First-principles data

Formula; Space group; Case; Method; Frequency of the lowest Γ-point optical mode (negative values denote imaginary frequencies) [cm⁻¹]
2H-WSSe; P6_3mc; -1% (0001) biaxial strain; r²SCAN+D3(BJ); 24.73